Calculated properties

Formula, Symmetry, System, Method, Remark, Result
ordered Sn0.5Ge0.5Te, R-3m, valence-band holes, HSE06 with spin–orbit coupling, -, "(PF/τ)_max (300 K, abs(S) ≥ 100 μV/K) 17 ×10¹⁰ W/(m K² s)"
IrBi2, P21/c, holes, r2SCAN with spin–orbit coupling, "The undoped crystal's own electrons and holes change the coefficient by 10 μV/K or more up to 10²⁰ per cm³ at 300 K, up to 10²⁰ at 600 K and up to 10²¹ at 900 K, and the second set's often at heavier doping and lower temperature too. Those values, of which some even have their sign reversed, hang on the overlap, and on giving electrons and holes the same relaxation time. HSE06 gives these bands a gap of 0.07 eV", "(PF/τ)_max (300 K, abs(S) ≥ 100 μV/K) 14 ×10¹⁰ W/(m K² s)"
Sr2InGaS5, Cmc2_1, conduction electrons, r2SCAN with spin–orbit coupling, -, "(PF/τ)_max (300 K, abs(S) ≥ 100 μV/K) 5.4 ×10¹⁰ W/(m K² s)"
SrCa5S6, C2/m, conduction electrons, HSE06 with spin–orbit coupling, -, (PF/τ)_max (300 K) 11 ×10¹⁰ W/(m K² s); (PF/τ)_max (600 K) 29 ×10¹⁰ W/(m K² s); (PF/τ)_max (900 K) 50 ×10¹⁰ W/(m K² s)